Compound	Symmetry	Case	Method	Remark	Result
clean 2×1-reconstructed diamond(001)	-	neutral Ge atom on C's site, 1.01 nm² supercell	r2SCAN+rVV10	includes a rearrangement of the surface	QTAIM charge of the Ge atom in the top atomic layer 0.83 e; Bader charge of the Ge atom (in the third atomic layer (under a dimer row)) 1.78 e
clean TiN(100) surface	-	ordered monolayer of the thiol C7H8S (R-SH → RS* + ½ H2, R = benzyl), coverage 4.48 molecules nm⁻², 2 per surface cell	rev-vdW-DF2	-	mean count of surface attachment bonds 1.5 per molecule; average S–Ti bond length (molecule–surface) 2.55 Å
Hf on Si's site near the interface of HfO2 on Si(001)	-	0.4 Å into the amorphous HfO2 from interface 2, the lower (001) face of Si against HfO2, at a site bonded to 2 O + 2 Si	DFT-r2SCAN	one site in one model; one charge is only metastable; includes a wider rearrangement of the stack; not converged with the cell's size; the same calculation in HSE06 missed its lab check	+2/+1 trap level above the silicon valence band edge -0.19 eV
hydroxylated α-Al2O3(0001), with 15.3 bridging OH per nm²	-	reaction O-H* + SiHMe3 → O-SiMe3* + H2 (first ligand exchange), cell area 1.37 nm²	transition-state theory on rev-vdW-DF2//r2SCAN+rVV10	r2SCAN+rVV10 missed its lab check on barriers	lg(k/s⁻¹) for passage over the barrier from the adsorbed state at 100 °C -7.3; lg(k/s⁻¹) for passage over the barrier from the adsorbed state at 200 °C -3.0; lg(k/s⁻¹) for passage over the barrier from the adsorbed state at 300 °C -0.2; lg(k/s⁻¹) for passage over the barrier from the adsorbed state at 400 °C 1.7
perovskite CaTiO3 supercell of 8 formula units with 2 Ca replaced by Na and 1 O removed	-	most stable configuration found, fully relaxed, P1 symmetry, pseudocubic a ≤ b ≤ c	DFT-PBEsol	the same calculation in r2SCAN+rVV10 missed its lab check; the perovskite cell's tilts and polarity may come from its cation order; the cell is polar, so this may be a frozen ferroelectric's response	soft-mode frequency (E ∥ a) 84 cm-1; soft-mode frequency along the b axis 84 cm-1; frequency of the soft mode polarized along c 86 cm-1; soft-mode dielectric strength normalised to the sum over all polar phonons (E ∥ a) 0.21; soft-mode fraction of the ionic dielectric constant along b 0.10; soft-mode fraction of the ionic dielectric constant along c 0.28
regular O atom (as a self-trapping site) near the interface of SiO2 on the polar faces of 4H-SiC (model 3)	-	d = 1.0 Å into a-SiO2 from interface 1, 4H-SiC(0001) Si face / a-SiO2, 2 Si nearest neighbors	HISS	one site in one model; shallow levels aren't counted	lowest-energy charge state throughout the 4H-SiC gap 0.00 e
clean C54-TiSi2(001)	-	Al atom (in CH3AlCl2; bonded to C and 2 Cl, and to 2 Si and 2 Ti of the surface) of reacted AlMeCl2 (inserted into a surface bond), adsorption density 0.64 nm⁻²	r2SCAN+rVV10	the thin slab distorts; the surface is metastable, as it has a lower form; other products may be lower	longest adsorbate–surface Al–Ti bond 3.10 Å; vertical offset Δz from the highest non-H atom of the pre-adsorption surface 1.3 Å
amorphous 1:2:1 indium-gallium-zinc oxide	-	Ga atom (with a share of the trapped electrons; neighbours O at 1.89, 1.95 and 1.96 Å; nearest metal Ga at 2.49 Å; 2.61 Å from the defect) at interstitial H (charge -1; as a hydroxyl; nearest metals Zn at 2.3 Å, Ga at 2.6 Å, In at 2.7 Å, In at 2.7 Å and In at 2.8 Å)	DFT-r2SCAN	a learned potential made the glass; metals trap two of the electrons, and in HSE06 such forms are almost never as stable as charge +1; includes a lasting rearrangement of the glass	increase in s-electron count within the atomic sphere relative to the same atom without the defect 0.13
hydroxylated monoclinic ZrO2(001), with 7.5 bridging OH per nm²	-	N atom (in C8H26HfN4; bonded to H, 2 C and Hf; donating an H bond to O) of reacted Hf(NMe2)4 (turned into C8H26HfN4 (with H2 from the slab, on O)), coverage 0.93 per nm²	PBEsol ΔSCF on r2SCAN+rVV10 geometries	not checked against measurements; other products may be lower	N 1s binding energy shift relative to N bonded to 2 C and one Hf in gas-phase TDMAH 1.43 eV
a-GaZnO (Ga:Zn = 1:1)	-	11 O atoms (those within 4 Å of the defect) at interstitial H (charge -1; as H on metal; nearest metals Zn at 1.6 Å, Zn at 1.8 Å, Ga at 2.9 Å, Zn at 3.2 Å and Zn at 3.3 Å)	DFT-r2SCAN	not checked against measurements; a learned potential made the glass; usually not the lowest form at this charge; without the cell's charged background, about 0.2 eV higher per unit of positive charge	initial-state contribution to the mean oxygen 1s binding-energy shift from the same atoms in the absence of the defect -0.04 eV
Y:AlN (layered hexagonal, held planar, 16.7 cat.% Y, full dopant columns along [0001])	-	Al40Y8N48 periodic cell, no epitaxial constraint, relaxed lattice	DFT-PBEsol	not checked against measurements	unit-cell edge length a 3.387 Å; c 4.436 Å
amorphous 2:1:3 indium-gallium-zinc oxide	-	O atom (neighbours Zn at 1.98 Å (which has 4 O), Ga at 2.00 Å (5 O), Zn at 2.05 Å (4 O), In at 2.28 Å (6 O)), defect-free, melt-quenched sample 6	DFT-r2SCAN	not checked against measurements; a learned potential made the glass	O 1s BE shift (initial state only) vs. mean O BE of the defect-free film 0.46 eV
bulk ZnSe (F-43m) in which 1.56% of the selenium sites are occupied by arsenic (impurity density 3.4×10²⁰ cm⁻³)	-	periodically repeated neutral dopants, lattice constants fixed at the undoped r2SCAN values, no SOC	DFT-r2SCAN	not checked against measurements; its carriers are neither clearly free nor bound; the valence band edge is ill-defined	calculated in-gap impurity band centroid above the valence band edge 0.08 eV; calculated lower edge of the in-gap impurity band relative to the VBM 0.05 eV; calculated upper edge of the in-gap impurity band relative to the VBM 0.15 eV; in-gap impurity band filling 72 %; projection of the in-gap impurity band onto the As atom 15 %; weight of the in-gap impurity band on the neighbors of As 12 %
Ni2Al3	P-3m1	Y on Al's site, the lowest of the inequivalent sites, rich limits set by the pure elements or spontaneous vacancies, ignoring other compounds	optB86b-vdW on r2SCAN geometries	not checked against measurements	dissolution energy of Y from bulk Y (Ni-rich) 0.56 eV; dissolution energy of Y from bulk Y (Al-rich) 1.58 eV
WF6 adsorbed on bare amorphous HfO2	-	coverage 0.84 per nm², intact	r2SCAN+rVV10	one small patch, and a learned potential made the glass; at best metastable, as a reacted form is lower in r2SCAN+rVV10; a bond of the surface opens	total Bader charge summed over the adsorbate atoms, net of nuclear charge -0.60 e; adsorption-induced vacuum level shift 0.74 eV
hafnon (hafnium orthosilicate)	-	complex formed by a substitutional aluminum impurity at the silicon site and a substitutional titanium impurity at the hafnium site (Al_Si–Ti_Hf), charge +1, spin 1, about C1 symmetry, nucleus: O with 1 Al at 1.80 Å and 2 Hf at 2.20 to 2.36 Å, with the most spin	DD-PBE0 on HSE06 geometries	-	isotropic part of the ¹⁷O hyperfine tensor -24.4 MHz; anisotropic ¹⁷O hyperfine coupling constant b (A∥ = a + 2b) -63.7 MHz; quadrupolar coupling constant χ of oxygen-17 -14.7 MHz; Voronoi spin population of the atom 0.856 electrons